Computed values

tetragonal BaSrHfS4 (I4mm, #107) by r2SCAN+rVV10 => distance to the next valence band 0.17 eV
CuAl2Cl8 (P21/c) by r2SCAN+U+rVV10 => site moments (Cu) 0.59 μB